First-principles data

According to r2SCAN, Ga_As near the Al2O3/cation-terminated In0.5Ga0.5As(001) interface (8.0 Å into the In0.5Ga0.5As from interface 1, the upper cation-terminated (001) face of In0.5Ga0.5As against Al2O3, site bonded to 2 Ga + 2 In) (remark: one site in one model; shallow levels aren't counted) has a charge state with the lowest formation energy at every Fermi level in the In0.5Ga0.5As gap of 0.00 e.